DFT results

When the etch step (*NH)(*O)2SiF + HF(g) + NH3(g) → (*NH)(*O)SiF2 + *OH + NH3(g) (HF breaking the Si-O back bond, with NH3 as the proton's relay; NH in place of one of the site's O neighbours) on α-cristobalite SiO₂(101) at a single-silanol coverage of 4.9 groups/nm² (1.63 nm² cell) is calculated with HSE06-D3(BJ)//r2SCAN+rVV10 with a ωB97M-V cluster correction (remark: not checked against measurements), the energy of reaction for infinitely separated reactants and products is 0.23 eV and the energy of reaction from infinitely separated reactants to surface-bound products prior to desorption is -0.31 eV.
We ran RPBE//rev-vdW-DF2 on the WCl₆* + Zn* → WCl₅* + ZnCl* step on the (110) surface of W (remark: this method puts whole depositions too far uphill) and found that its reaction energy relative to isolated adsorbed species, without coadsorbate interactions is -2.79 eV.
We ran RPBE//rev-vdW-DF2 on the reaction Mo(N(CH3)2)4* → Mo(CH3NCH2)(N(CH3)2)3* + H* on Mo(111) (remark: this method puts whole depositions too far uphill) and found that its reaction energy relative to isolated adsorbed species, without coadsorbate interactions is -0.78 eV.
We ran r2SCAN+rVV10//rev-vdW-DF2 on the reaction TaI* + H* → Ta* + HI* on N-terminated ε-TaN(10-11) (remark: this method puts whole depositions too far uphill) and found that its reaction energy relative to isolated adsorbed species, without coadsorbate interactions is 3.03 eV.
When the reaction cyclo[CH(CH2CH3)CH2CH2CH2CH2]* → cyclo[C(CH2CH3)CH2CH2CH2CH2]* + H* on Ru/Si-terminated CsCl-type RuSi(110) is calculated with rev-vdW-DF2 (remark: not checked against measurements), the reaction energy relative to isolated adsorbed species, without coadsorbate interactions is 0.73 eV.
We ran RPBE//rev-vdW-DF2 on the reaction Ru(CH3NC(CH3)NCH2)(Me-amd)(CO)2* → Ru(Me-amd)(CO)2* + CH3NC(CH3)NCH2* on Al-terminated RuAl(100) (Me-amd: N,N'-dimethylacetamidinate) (remark: this method puts whole depositions too far uphill) and found that its reaction energy relative to isolated adsorbed species, without coadsorbate interactions is -1.45 eV.
When the reaction Zn(iPr-amd)* → Zn* + iPr-amd* on Co(0001) (iPr-amd: N,N'-diisopropylacetamidinate) is calculated with optB88-vdW//rev-vdW-DF2 (remark: this method puts whole depositions too far uphill), the reaction energy relative to isolated adsorbed species, without coadsorbate interactions is -0.21 eV.
When the reaction O-H* + Ru(tmm)(CO)3 → O-Ru(CO)3(tmm·H)* (Ru(tmm)(CO)3 = tricarbonyl(trimethylenemethane)ruthenium) at a full inhibitor layer of acetylacetone (enol) (bound by Hacac + OH* → C5H7O2* + H2O; 2.8 per nm²) on native oxide of Co metal (wurtzite CoO(0001) model, 5.7 bridging OH groups per nm²) (1.40 nm² cell) is calculated with HSE06-D3(BJ)//r2SCAN+rVV10 (remark: not checked against measurements; other bonds change too), the ΔE_r for forming the adsorbed products from the non-interacting reactants is 0.05 eV.
We ran rev-vdW-DF2 on the reaction cyclo[CH2CH2CH2CH2CH2CH]* → cyclo[CH2CH2CH2CH2CHCH]* + H* on Si-terminated C49-TiSi2(021) (axes a < c < b) (remark: not checked against measurements) and found that its reaction energy relative to isolated adsorbed species, without coadsorbate interactions is 0.25 eV.
When the reaction dmbd* + O* → CH3C(CH)C(CH2)CH3* + OH* on Ru(10-11) (dmbd: 2,3-dimethylbutadiene) is calculated with rev-vdW-DF2 (remark: not checked against measurements), the reaction energy relative to isolated adsorbed species, without coadsorbate interactions is 0.15 eV.
We ran rev-vdW-DF2//r2SCAN+rVV10 on the reaction Sn (second layer) + Si (top layer) → Sn (top layer) + Si (second layer) (direct exchange between the top two layers; the two bonded atoms swap places directly, with no adatom or vacancy to help) on clean Si(001)-2×1 with −3.0% in-plane biaxial strain (2.22 nm² cell) (remark: not checked against measurements) and found that its reaction energy (ΔE_rxn) is -0.87 eV.
When the reaction CH2* → CH* + H* on Rh(111) is calculated with RPBE//rev-vdW-DF2 (remark: not checked against measurements), the reaction energy relative to isolated adsorbed species, without coadsorbate interactions is -0.55 eV.